Simulation summary

When the (0001) surface plane of β-N₄Sn₃ (#176) (8.7 Å film) is calculated with DFT (LDA), the work function is 6.0 eV.
We ran DFT-PBEsol on the (0001) surface of C40 NbSi2 (P6422) (11.0 Å film) and found that its surface energy is 2.5 J/m2.
We ran SevenNet-0 (machine-learned potential) on the (100) surface plane of lakargiite (CaO₃Zr) (5.8 Å film) and found that its surface energy is 1.0 J/m2.
We ran DFT-PBEsol on the (112̄0) surface plane of As₂CdO₆ (#162) (7.3 Å film) and found that its mean distance to the nearest neighbour is 1.837 Å, its distance between the film's outermost nuclei is 6.825 Å and its shortest distance between two atoms is 1.681 Å.
When the (0001) surface of WPb2 (P6222) (7.6 Å film) is calculated with DFT-PBE (remark: doubtful: it includes the strain energy of another functional's geometry), the surface energy is 0.5 J/m2.
When Pb substituting for Ba in Ba2ZrTiO6 (Fm-3m) (1 in 8) is calculated with DFT-PBEsol, the lattice constant a is 8.135 Å, the mean distance from the doped site to its 12 nearest neighbours is 2.873 Å and the change in volume per atom is -0.403 %.
When Nb substituting for Mo (site 1 of 4) in TiMo7 (Cmmm) (14.3% Nb) is calculated with AM05, the density of states within about 0.4 eV of the Fermi level is 0.649 states/eV per atom.
When a Cu atom occupying a Mg lattice site in MgO₃Pb (#161) (1 in 8) is calculated with DFT-HSE06 (remark: doubtful: the moment doesn't fit the electron count, so bands are partly filled on this k-mesh), the calculated widest gap near the Fermi level is 1.716 eV, the calculated gap between filled and empty levels is 0.000 eV, the net spin moment of the cell is 1.25 μB and the largest spin moment on one atom is 0.842 μB.
When a two-dimensional crystal of Ga₂SSe (#160) (1 layer) is calculated with PBE+D3, the calculated band gap is 2.2 eV.
When the (010) surface plane of sinoite (N₂OSi₂) (5.5 Å film) is calculated with PBE0@PBE, the electron affinity is 2.9 eV.
When a thin (001)-oriented layer of NY (about 15 Å thick) is calculated with DFT-PBEsol, the ionization energy is 3.3 eV.
We ran MACE-MPA-0+D3(BJ) (machine-learned potential) on a two-dimensional crystal of GeSe₈Sn₃ (#10) (1 layer) and found that its energy of formation is -0.3 eV/atom.